Calculated properties

MnZnTi2O6 (R3) by HSE06 -> computed width of the largest electronic gap close to EF 3.197 eV, computed energy of the lowest unoccupied state relative to the highest occupied state 3.197 eV, highest spin magnetic moment among all atomic sites 4.325 μB
Ca4Ni3Bi8 (P-4m2), neutral Ca monovacancy (11-fold site), 30-atom cell, from the pure elements by BEEF-vdW (remark: doubtful: it includes the strain energy of another functional's geometry) -> formation energy E_f 2.10 eV
As2O3 (C2), free-standing 2D crystal, 1 layer by rVV10 -> ionization energy 6.17 eV
CdI2-type SiS2 (P-3m1), sheet, 2 layers by LDA -> ionization energy 6.52 eV
Mn2Fe2Co3 (Imm2) by r²SCAN -> magnetic moment 2.30 μ_B/atom
NaMoF6(001) surface (Fm-3m), 8.3 Å film by HSE06 -> magnetic moment 0.12 μ_B/atom
Bi4Sb2Se9 (P-1) by rev-vdW-DF2 -> V/N 28.5 Å³ per atom
Ba4Cu4Co2O4SeS3 (Amm2) by PBEsol -> mean interatomic distance between selenium and its 4 nearest neighbouring atoms 2.471 angstrom